HSE run on Au₃Sc₂Ca (space group P4/mmm, tetragonal) finished: bulk modulus K = 84 GPa